Calculations on a (010)-oriented surface of SnCa2Se4 (space group Pbam, orthorhombic) (17.5 Å slab) with DFT (LDA) yield an EA of 4.95 eV.
With hybrid DFT (HSE06), we obtain for a (010)-oriented surface of CoAuNa2O4 (space group Amm2, orthorhombic) (3.6 Å slab) (remark: not the ground state) an ionization potential (IP) of 5.86 eV.
Calculations on iodine substituting for selenium (I_Se) (site 2 of 7) in Pt2V2SSe7 (space group Pm, monoclinic) (substitution level 1/14) with BEEF-vdW (remark: doubtful: it includes the strain energy of another functional's geometry) yield a substitution energy E_sub of 0.02 eV.
Calculations on In3RuY3Ge2 (space group P-62m, hexagonal) with PET-OMAD-S (machine-learned potential) yield a volume per atom of 21.5 A^3/atom.
With PET-OMat-S (machine-learned potential), we obtain for the (110) surface of TiRhCuSn (space group F-43m) (8.8 Å film) an E_surf of 1.25 J m-2.
With DFT-PBEsol, we obtain for Pd5Sc4Y (space group P4/mmm, tetragonal) (remark: without LO-TO splitting) a top zone-centre optical mode of 291 cm⁻¹.
With SevenNet-0 (machine-learned potential), we obtain for magnesium substituting for sodium (Mg_Na) (next to 8 Na) in Li3Na5 (space group Im-3m, cubic) (substitution level 1/20) a substitution energy E_sub of 0.21 eV.
Calculations on cadmium substituting for palladium (Cd_Pd) (5-fold site) in Ga4Pd3PtBa2 (space group C222, orthorhombic) (substitution level 1/9) with hybrid DFT (HSE06) yield a density of states within about 0.4 eV of the Fermi energy of 0.431 states/eV per atom.